First-principles data

| formula | case | functional | remark | result |
|---|---|---|---|---|
| a-Al2O3 (7.2 OH/nm²) | surface Al atom (bonded to 5 O, and to F of the adsorbate; 3.3 Å below the adsorbate-free surface's top heavy atom) beside reacted ClF3 (split into ClFO (with O from the slab, with no bond to the surface) and 2 × F (on Al)), areal coverage of 0.90 per square nanometer | PBEsol ΔSCF on r²SCAN+rVV10 geometries | its lab check passed, but had no case like this; one small patch, and a learned potential made the glass; the surface is metastable, as it has a lower form; other products may be lower | XPS chemical shift of Al 2p3/2 from the substrate component -0.04 eV |
| AlN(10-10) (clean surface) | surface Al atom (bonded to 3 N, and to Cl of the adsorbate; level with the adsorbate-free surface's top heavy atom) beside reacted MoO2Cl2 (split into ClMoO2 (on Al and N) and Cl (on Al)), areal coverage of 1.08 per square nanometer | PBEsol ΔSCF on r²SCAN+rVV10 geometries | its lab check passed, but had no case like this; other products may be lower | XPS chemical shift of Al 2p3/2 from the substrate component 0.68 eV |
| bare RuAl(110) | Al atom (bonded to 3 C, and to 2 Ru and Al of the surface) of intact adsorbed AlEt3, coverage 1.00 per nm² | RPBE ΔSCF on r²SCAN+rVV10 geometries | not checked against measurements | core-level Al 2p3/2 binding-energy shift (relative to Al bonded to 3 C in gaseous AlEt3, after adding the adsorbate-free surface's work function) -1.95 eV |